DFT results

ordered Sc2Te0.25Se0.75 (space group Amm2, no. 38); r²SCAN+SOC (remark: doubtful: it includes the strain energy of another functional's geometry); ΔE_mix vs. I4/mmm Sc2Te and I4/mmm Sc2Se 16.29 meV per atom